At the r2SCAN+rVV10 level, Zn and Zr co-doped wurtzite Al0.75Sc0.25N (4.17% and 4.17% of cation sites, respectively) (stress-free, one Al32Sc12Zr2Zn2N48 SQS, most favourable unconstrained ferroelectric reversal path identified in a cell of 48 f.u.) shows a volume per cation at the transition state of 23.24 Å³, an axial ratio c/a at the transition state of 1.533 and a theoretical band gap (at the transition state) of 3.05 eV.
According to TASK, interstitial oxygen near the interface between amorphous HfO2 and the underlying amorphous InGa3Zn2O8 (located 0.1 Å inside the amorphous HfO2 layer from interface 2, coordinated by 1 In + 2 O at charge +2 and by 2 Ga + 1 In + 1 Zn at charge -2) (remark: one site in one model; one charge is only metastable; the glass itself may hold the carrier; the defect moves or rebonds away from this site; its depth differs with its charge; the same calculation in HSE06 missed its lab check) has a thermodynamic charge-state transition energy (+2/+1) measured from the valence band top of amorphous InGa3Zn2O8 of -0.61 eV and a thermodynamic charge-state transition energy (+1/0) measured from the valence band top of amorphous InGa3Zn2O8 of -0.01 eV.
At the HISS level, an O-vacancy–2F complex near the interface of a HfSiO4 overlayer on Si(001) (d = 0.4 Å from interface 1 (upper Si(001)/a-HfSiO4 interface) into amorphous HfSiO4) (remark: one site in one model; not checked against measurements) shows a passivation reaction energy referenced to molecular F2 (EF at Si mid-gap, negative = exothermic) of -9.12 eV and a passivation reaction energy (negative if exothermic) from 2 HF, releasing H2 (Fermi level at mid-gap of Si) of -3.04 eV.
According to r2SCAN molecular dynamics, one impact of a neutral 25 eV F atom on bare Cu(111) surface (θ = 0° from the surface normal, impact parameters b1 = 0.71 Å and b2 = 1.90 Å (both top-layer Cu), T_slab = 0 K, depth = 0 at the topmost host atom, negative above) (remark: one trajectory, not a mean) has a shortest projectile–atom distance in the 0.5 fs snapshot of 2.85 Å, a shortest projectile–atom distance in the 4.3 fs snapshot of 2.25 Å, a shortest projectile–atom distance in the 8 fs snapshot of 1.66 Å, a shortest projectile–atom distance in the 12.1 fs snapshot of 1.19 Å, a shortest projectile–atom distance in the 12.8 fs snapshot of 1.17 Å and a shortest projectile–atom distance in the 17.7 fs snapshot of 1.61 Å.
At the r2SCAN meta-GGA level, diffusion of the pair of substitutional S and a vacancy on Si sites along the coincidence interface of Si-terminated CoSi2(111) with β-Si3N4(0001) (matched at 4:1 surface cells, rotated by 0°, Si3N4 strained by -1.2% and -1.2%) (remark: this method missed its lab check; an idealized interface; depends on the coverage, as the cell is narrow) shows a ΔEm ([-101]) of 2.17 eV, a ΔEm ([1-21]) of 2.17 eV, a migration barrier along the easiest direction, referenced to bulk of 0.08 eV and a migration barrier in the easiest direction minus the bulk's, plus the segregation energy of -0.56 eV.
According to RPBE//rev-vdW-DF2, the CoH(PF3)4* → Co(PF3)4* + H* step on Si-terminated CoSi2(111) at a CH3 precoverage of 4.0 nm⁻² (A = 1.49 nm²) (remark: the saddle has no imaginary mode on a rigid slab) has a transition-state energy relative to the gas-phase reactant of 1.29 eV and a change in transition-state energy from the clean surface, with both energies relative to the gas of -0.30 eV.
At the DD-PBE0 on HSE06 geometries level, a nickel interstitial paired with a substitutional zinc atom in diamond cubic Si (charge -1, spin 1/2, about Cs symmetry, nucleus: Si with 4 Si at 2.36 Å, 8.01 Å from the atom with the most spin, mean of 2 alike) shows a Voronoi spin population of the atom of 0.012 electrons.
At the LAK on r2SCAN geometries level, an O atom (bonded to 2 In, 1 Ga and 1 Zn at 1.88 to 2.38 Å) in amorphous multicomponent oxide with In, Ga and Zn cations in a mole ratio of 2:1:3 (defect-free, melt-quenched sample 7) (remark: such values missed their lab check; a learned potential made the glass) shows a nuclear quadrupole coupling constant C_Q of ¹⁷O of 2.18 MHz.
At the RPBE on rescaled rev-vdW-DF2 geometries level, F absorbed interstitially beneath the Si-terminated (021) surface of C49 TiSi2 (axes a < c < b, 1.2 F atoms/nm², most stable site up to 2.37 Å deep) (remark: the same calculation in rev-vdW-DF2 missed its lab check on pure metals; the real surface would probably be partly covered by its own adatoms; a host atom moved far off its site; metastable, as a structure with a displaced host atom lies lower) shows an E_abs of F (gas ref. HF − 0.5 H2, exothermic negative) of 2.12 eV and a relative energy vs. surface F of 3.12 eV.
At the r2SCAN+rVV10//rev-vdW-DF2 level, the N2H4 adsorbate on Rh(211) precovered with acetylacetonate (acac) at an areal density of 1.7 nm⁻² (1.78 nm² cell, acac: acetylacetonate) (remark: the same calculation in rev-vdW-DF2 missed its lab check on clean surfaces; the slab's lower magnetic state isn't used) shows an energy of adsorption (negative = exothermic) of -2.06 eV.
According to rev-vdW-DF2, CH3N(CH3)CH2CH2NCH(a) → CH3N(CH3)CH2CH2N(a) + CH(a) at the Al-terminated Ni2Al3(10-11) surface (remark: this method missed its lab check) has an Ea from the adsorbed reactant of 1.30 eV.
According to PBEsol on r2SCAN+rVV10 geometries, a wurtzite Al0.67Sc0.33N(0001) film sandwiched between two Rh(111) electrodes under short-circuit boundary conditions (8 cation planes thick, ordered alloy with zigzag chains of the rarer cation, fcc Rh strained to fit the film, abrupt single-domain model, polarized from bottom to top, with one N moved from the film's outermost layer into the electrode at the top interface, one per 83 Å², neutral cell) (remark: not checked against measurements) has a total-energy change for uptake of that nitrogen atom by the electrode of 2.26 eV.
According to DD-PBE0 on HSE06 geometries, Mg on Zr's site next to N on O's site in monoclinic ZrO2 (space group P21/c) (charge 0, spin 1/2, on the O site with 3 Zr at a mean 2.09 Å, about C1 symmetry, nucleus: O with 3 Zr at 2.15 to 2.22 Å and 1 Mg at 2.28 Å, 2.68 Å from the atom with the most spin) (remark: the sign means little, as η is near 1) has an eQV_zz/h at the ¹⁷O nucleus of 0.85 MHz.
According to optB88-vdW//rev-vdW-DF2, the reaction AlI3* → AlI2* + I* on Al-terminated θ-CuAl2(001) precovered with 2.2 Me-amd per nm² (1.83 nm² cell, Me-amd: N,N'-dimethylacetamidinate) (remark: the same calculation in rev-vdW-DF2 missed its lab check on clean surfaces' barriers; the layer has a lower arrangement that the search missed; the layer rearranges into a higher form than its reference, and a lower one may exist) has a transition-state energy relative to the gas-phase reactant of -2.33 eV.
According to RPBE, the molybdenum vacancy paired with an oxygen interstitial in Al5Mo (space group R-3c, no. 167) (remark: not checked against measurements) has an E_f − E_f,min for O sites, Al-rich limit bounded by zero native defect formation energy of 0.05 eV, an E_f − E_f,min for O sites, Mo-rich limit bounded by zero native defect formation energy of 2.52 eV and a defect formation energy relative to the lowest-energy O site, with chemical potentials halfway between their extremes of 1.28 eV.
According to r2SCAN + T-matrix and Boltzmann transport, silicon-site iron in 3C-CSi (space group F-43m, no. 216) (defect charge +2, spin moment 2 μB, phonon-electron scattering not included) (remark: this method missed its lab check on dopants that give free carriers; the defect's scattering is probably a little low; leaves out scattering by the defect's spin or reorientation; may not be converged in the phonon mesh) has a critical defect concentration for a 10% drop in κL at 300 K of 5.9e+18 cm⁻³ and a critical defect concentration for a 50% drop in κL at 300 K of 1.2e+20 cm⁻³.
According to r2SCAN meta-GGA, a Ga atom (bonded to 4 O; to 5 O without the defect; 3.09 Å from the defect) at an O vacancy holding one H (charge +1; as H on metal; the missing O was bonded to 1 Ga and 3 Zn; nearest metals Ga at 1.9 Å, Zn at 2.1 Å, Zn at 2.7 Å, Ga at 2.8 Å and Zn at 3.1 Å) in amorphous gallium zinc oxide with an atomic Ga:Zn ratio of 1:1 (remark: such values missed their lab check; a learned potential made the glass) has a NQCC C_Q for Ga-71 of 25.0 MHz and a η (EFG) of 0.23.
According to r2SCAN meta-GGA, an O atom (bonded to 3 In and 1 Zn; 3.63 Å from the defect) at an O vacancy with one H 2.2 Å away (charge -1; as H on metal; the missing O was bonded to 2 In and 2 Ga; the metals nearest to the vacant site are In at 1.5 Å, Zn at 1.7 Å, In at 2.3 Å, Ga at 2.8 Å and Ga at 3.7 Å) in amorphous multicomponent oxide with In, Ga and Zn cations in a mole ratio of 4:2:3 (remark: not checked against measurements; a learned potential made the glass; metals trap two of the electrons, and in HSE06 such forms are almost never as stable as charge +1; without the cell's charged background, about 0.2 eV higher per unit of positive charge; with the core hole its sign may differ) has an initial-state oxygen 1s core-electron binding energy minus its mean value in the film without defects of -0.09 eV and an O 1s binding energy shift in the initial-state approximation, relative to the same atom without the defect of -0.01 eV.
At the r2SCAN on HSE06 geometries level, a lithium interstitial paired with gallium-site lithium in monoclinic Ga2O3 (charge 0, spin 1/2, on the Ga site with 4 O at a mean 1.84 Å, about C1 symmetry, nucleus: O with 2 Ga at 1.88 to 2.00 Å and 1 Li at 1.90 Å, with the most spin) (remark: a lower, rearranged state exists) shows an eQV_zz/h at the ¹⁷O nucleus of -10.7 MHz and a Voronoi spin population of the atom of 0.717 electrons.
At the rev-vdW-DF2 level, AlCl3 adsorbed on Al-terminated γ-TiAl(110) precovered with 3.7 CH3CH(CH3)O per nm² (A = 1.37 nm²) (remark: the layer rearranges into a higher form than its reference, and a lower one may exist; an adsorbed state may be short-lived; the search may have missed a lower arrangement of the layer) shows a Bader charge on the adsorbate (net) of -1.14 e, a ΔΦ (after minus before adsorption) of 0.55 eV and a wavenumber of the stiffest harmonic adsorbate mode of 348 cm-1.
At the LAK on r2SCAN geometries level, an O atom (bonded to 2 In and 2 Zn; 3.08 Å from the defect) at an O vacancy (charge 0; the missing O was bonded to 4 Zn; nearest metals Zn at 1.6 Å, Zn at 1.7 Å, Zn at 1.8 Å, Zn at 2.4 Å and Zn at 3.4 Å) in amorphous indium zinc oxide with an atomic In:Zn ratio of 1:2 (remark: such values missed their lab check; a learned potential made the glass) shows a nuclear quadrupole coupling constant C_Q of ¹⁷O of -2.01 MHz.
According to r2SCAN on HSE06 geometries, aluminum-site zinc paired with aluminum-site germanium in w-AlN (charge -1, spin 1/2, about C1 symmetry, nucleus: N with 3 Al at 1.86 to 1.88 Å and 1 Ge at 1.99 Å, 1.99 Å from the atom with the most spin) (remark: this charge is never the stable one; in a test radical the isotropic part was over 25% off the all-electron value) has a ¹⁴N isotropic hyperfine coupling constant of 77.5 MHz and an axial part b of the ¹⁴N hyperfine interaction (A∥ = a_iso + 2b) of 6.44 MHz.
According to r2SCAN+rVV10, a surface N atom (bonded to 2 Si, and to Si of the adsorbate; 0.1 Å below the adsorbate-free surface's top heavy atom) beside reacted SiMe2(NMe2)2 (split into C6H17N2Si (on N and Si) and H (on N)) on bare (0001) face of beta-Si3N4 (surface coverage 0.67 nm⁻²) (remark: the surface is metastable, as it has a lower form; other products may be lower) has a shortest N–Si bond length of 1.73 Å, a largest bonded N–Si distance of 1.83 Å and a d(N–Si_ads) of 1.89 Å.
According to ωB97M-V//ωB97X-D3(BJ), the reactant complex of the gas-phase protolysis InF3 + CH3CH2OH → In(CH3CH2O)F2 + HF (singlet) (remark: not checked against measurements) has a relative enthalpy ΔH at 298 K (isolated reactants taken as zero) of -116.4 kJ/mol.
At the r2SCAN meta-GGA level, NSc (space group Fm-3m, no. 225) (stretched along [111], otherwise unconstrained) (remark: not checked against measurements; approximate; only a few wavevectors were tested) shows a σ_true at first loss of stability (by phonon softening) of 32.6 GPa and a tensile ε_eng at instability onset of 7.9 %.
According to optB86b-vdW on r2SCAN geometries, Ca migration by the vacancy mechanism in TiN (space group Fm-3m) (on Ti's site, paired with a vacancy of Ti) (remark: not checked against measurements; activation energies built on it missed their lab check) has an Em (3D) of 3.74 eV and a highest saddle-point energy for solute jumps, relative to the most stable solute–vacancy pair of 3.18 eV.
At the HSE06 on r2SCAN geometries level, a Ga atom (bonded to 5 O; 3.52 Å from the defect) at interstitial H (charge -1; as H on metal; nearest metals Zn at 1.7 Å, Ga at 1.7 Å, Ga at 2.6 Å, Ga at 2.6 Å and Ga at 3.3 Å) in amorphous gallium zinc oxide with an atomic Ga:Zn ratio of 5:1 (remark: such values missed their lab check; a learned potential made the glass; usually not the lowest form at this charge; the sign means little, as η is near 1) shows a NQCC C_Q for Ga-71 of 5.8 MHz.
At the DD-PBE0 + transition-state theory with r2SCAN prefactors level, H interstitial in amorphous In-Al-Zn-O (In:Al:Zn = 3:1:2) (S3 (154-atom structural model)) (remark: a learned potential made the glass; the activation energy is too high, to judge by measurements on In-Ga-Zn oxides) shows a log10 diffusion coefficient (cm²/s) of the defect with charge +1 at T = 100 °C of -20.4, a log10 diffusion coefficient (cm²/s) of the defect with charge +1 at T = 200 °C of -16.3, a log10 diffusion coefficient (cm²/s) of the defect with charge +1 at T = 300 °C of -13.6 and a log10 diffusion coefficient (cm²/s) of the defect with charge +1 at T = 400 °C of -11.6.
At the HSE06 hybrid DFT level, an O vacancy near the interface of Al2SiO5 on GaN(0001) (1.5 Å into the amorphous Al2SiO5 from interface 2, the N face, (000-1), of GaN against Al2SiO5, at a site bonded to 2 Al + 1 Si) (remark: one site in one model; one charge is only metastable; the defect moves or rebonds away from this site; its rebonding leaves an atom further out short of a bond; a lower structure may be missing; this method missed its lab check) shows a thermodynamic charge-state transition energy (+2/0) measured from the valence band top of amorphous Al2SiO5 of 4.21 eV and a depth of the (+2/0) defect level below the conduction band edge of amorphous Al2SiO5 of 1.51 eV.
According to r2SCAN meta-GGA, an In atom (bonded to 6 O; 2.60 Å from the defect) at interstitial H (charge +1; as a hydroxyl; nearest metals In at 2.4 Å, In at 2.6 Å, In at 2.6 Å, In at 2.8 Å and In at 2.9 Å) in amorphous indium gallium oxide with an atomic In:Ga ratio of 3:1 (remark: not checked against measurements; a learned potential made the glass; without the cell's charged background, about 0.2 eV higher per unit of positive charge; with the core hole its sign may differ) has an initial-state indium 1s core-electron binding energy minus its mean value in the film without defects of 0.08 eV and an In 1s binding energy shift in the initial-state approximation, relative to the same atom without the defect of 0.05 eV.
According to r2SCAN+rVV10, the AbbA CbA structure of the antiparallel (AP) bilayer with MgCl2 above GaS (stacking listed bottom to top, anions in uppercase, layers strained to a common in-plane lattice constant) (remark: not checked against measurements) has a VBM relative to the vacuum level above (at 0.25 of the way from Γ to K) of -6.339 eV, a VBM weight on layer 1 from the bottom of 98 %, a VBM weight on layer 2 from the bottom of 2 %, a conduction band minimum at M relative to the top vacuum level of -3.627 eV, a share of the CBM partial charge density in layer 1 from the bottom of 100 % and a share of the CBM partial charge density in layer 2 from the bottom of 0.00 %.
At the HSE06-D3(BJ)//r2SCAN+rVV10 level, the etch reaction AgCl(s) + PMe3(g) → AgCl(PMe3)(g) of AgCl(s) (space group Fm-3m) (remark: only r2SCAN+rVV10 has a lab check's verdict) shows an overall reaction energy per removed atom of 0.47 eV.